DFT results

At the r2SCAN meta-GGA level, gallium- and yttrium-codoped wurtzite AlN, with 12.5% and 12.5% of cation sites occupied, respectively (0 GPa, Al$_{36}$Ga$_6$Y$_6$N$_{48}$ quasirandom supercell, single configuration) (remark: the same calculation in r2SCAN+rVV10 missed its lab check) shows an ε$_{xx}$^∞ (x ⊥ c) of 4.74 and an optical dielectric constant along the c-axis of 4.87.
According to DFT (PBEsol), Y-substituted wurtzite AlN (33.3% cation-site substitution) ((0001) film, ε$_{xx}$ = ε$_{yy}$ = -1%, single SQS cell (Al$_{32}$Y$_{16}$N$_{48}$)) (remark: the same calculation in r2SCAN+rVV10 missed its lab check) has an ε$_{xx}$^∞ (x ⊥ c) of 5.68 and an optical dielectric constant along the c-axis of 5.77.
According to DFT-LDA, wurtzite AlN with In on 25% of the cation sites, with the dopants filling whole columns along c (stress-free, Al36In12N48 cell) (remark: the same calculation in r2SCAN+rVV10 missed its lab check) has an ε$_{xx}$^∞ (x ⊥ c) of 5.11 and an optical dielectric constant along the c-axis of 5.33.
According to r²SCAN+rVV10, lithium- and silicon-codoped wurtzite GaN, with 2.08% and 4.17% of cation sites occupied, respectively (0 GPa, Ga$_{45}$Si$_2$LiN$_{48}$ quasirandom supercell, single configuration) (remark: this method missed its lab check) has an ε$_{xx}$^∞ (x ⊥ c) of 5.32 and an optical dielectric constant along the c-axis of 5.48.